Simulation summary

amorphous SiO2 with 4.1 OH per nm², reaction O-[C5H13O2Si]* + HfI4 → O-HfI3* + [C5H13O2Si]I at a full inhibitor layer of trimethoxy(propyl)silane (bound by Si(nPr)(OMe)3 + H* → SiC5H13O2* + CH4O; 2.8 per nm²), less one molecule per cell,, 1.45 nm² cell, gas at 10 Pa by transition-state theory on r2SCAN+rVV10 (remark: not checked against measurements; one patch of a glass that a learned potential made; the slab has a lower form; with estimated vibrations) => log10 of the site-normalised net rate (s⁻¹) at 150 °C, parallel reactions not considered -13.7, log10 of the site-normalised net rate (s⁻¹) at 250 °C, parallel reactions not considered -9.1, log10 of the site-normalised net rate (s⁻¹) at 350 °C, parallel reactions not considered -7.7
amorphous Al2O3 with 7.2 OH per nm², reaction [C4H12NSi]* + Mo(cht)(CO)3 → [C4H12NSi]Mo(cht)(CO)2* + CO (Mo(cht)(CO)3 = tricarbonyl(cycloheptatriene)molybdenum) at a full inhibitor layer of bis(dimethylamino)dimethylsilane (bound by SiMe2(NMe2)2 + H* → SiC4H12N* + C2H7N; 1.8 per nm²), less one molecule per cell,, 1.11 nm² cell, gas at 10 Pa by transition-state theory on HSE06-D3(BJ)//r2SCAN+rVV10 (remark: not checked against measurements; from a constrained structure, not a true saddle; one patch of a glass that a learned potential made; the constraint may raise the top; the slab has a lower form; with estimated vibrations) => log10 of the site-normalised net rate (s⁻¹) at 150 °C, parallel reactions not considered -11.9, log10 of the site-normalised net rate (s⁻¹) at 250 °C, parallel reactions not considered -10.0, log10 of the site-normalised net rate (s⁻¹) at 350 °C, parallel reactions not considered -8.8
a-Si₃N₄ with 4.3 NH₂/nm² and 4.3 NH/nm², reaction [C5H9O2]* + MoO2Cl2 → Cl* + [C5H9O2]MoO2Cl at a full inhibitor layer of pivalic acid (bound by tBuCOOH + NH2* → C5H9O2* + NH3; 3.4 per nm²), at a gas pressure of 10 Pa, in a 1.16 nm² simulation cell by transition-state theory on optB88-vdW//r2SCAN+rVV10 (remark: not checked against measurements; a higher saddle may lie on the way; an unconfirmed saddle; its edge-sharing tetrahedra may be unusually reactive; one patch of a glass that a learned potential made; the by-product is still bonded; the slab has a lower form; with estimated vibrations) => log10 of the site-normalised net rate (s⁻¹) at 250 °C, parallel reactions not considered -19.4, log10 of the site-normalised net rate (s⁻¹) at 400 °C, parallel reactions not considered -15.1, log10 of the site-normalised net rate (s⁻¹) at 550 °C, parallel reactions not considered -12.4
pristine W(110), reaction BuNH2 → C4H10N* + H* (by C-H scission; BuNH2 = butylamine), at a gas pressure of 10 Pa, in a 1.13 nm² simulation cell by transition-state theory on r2SCAN+rVV10 (remark: this method missed its lab check on sticking probabilities; assumes that the H is carried off) => log10 of the site-normalised net rate (s⁻¹) at 150 °C, parallel reactions not considered 4.5, log10 of the site-normalised net rate (s⁻¹) at 250 °C, parallel reactions not considered 4.4, log10 of the site-normalised net rate (s⁻¹) at 350 °C, parallel reactions not considered 4.4, log10 of the site-normalised net rate (s⁻¹) at 450 °C, parallel reactions not considered 4.4